Computed values

Calculations on IrTeSe in Cm with PET-OMat-S (machine-learned potential) yield an IrTe2–IrSe2 mixing energy (C2/m endmembers as reference) of 14.80 meV per atom.